Simulation summary

freestanding ZrO$_2$ membrane with (111) faces and 5 cation layers, derived from the monoclinic P21/c polymorph, exchange of one O for 2 F on both faces, 2 per face per 49 Å² cell by r2SCAN+rVV10 (remark: not checked against measurements) -> relative change in interlayer spacing from the bulk value for cation layers 1 and 2 (layer 1 at the surface, mean of the two faces) 0.5 %, relative change in interlayer spacing from the bulk value for cation layers 2 and 3 (layer 1 at the surface, mean of the two faces) 0.0 %